Simulation summary

PBE run on Ca2 Nb1 O6 Ti1 in P4/mmm finished: theoretical density = 4.248 g/cm^3, mean nearest-neighbor separation = 2.111 Å, lattice parameter a = 3.955 Å, unit-cell edge length c = 7.920 Å, average of the 12 shortest interatomic distances from the Ca site = 2.802 Å
HSE03 run on Ba2 Hg1 Mn1 S4 in P4/mmm, ferromagnetic finished: computed band gap = 0.00 eV
rigid-ion Morse (force field) run on Mg1 O6 Zn5 in Cm, (001) plane strained biaxially by +1.6% finished: V/N = 11.8 Å^3/atom
PBE run on CsCl-type LiPd in Pm3̄m finished: enthalpy of formation = -0.42 eV/atom
PBEsol run on O5 Ta2 in Pmmn, (100) plane strained biaxially by +1.5% (remark: doubtful) finished: hole effective mass (harmonic mean over directions) = 2.340 m_e
LDA run on Pb2 S1 Te1 in R3̄m finished: V/N = 29.0 Å^3/atom
AM05 run on Cu3 Ni2 in R3̄m, +3% uniaxial deformation along [0001] finished: computed band gap = 0.00 eV
r2SCAN run on Pb3ZrNb2O9 in Cmmm, +2.4% biaxial strain in the (001) plane finished: average DOS within approximately ±0.4 eV of the Fermi level = 0.322 states/eV per atom, ⟨σ∥⟩ (tension positive) = 7.882 GPa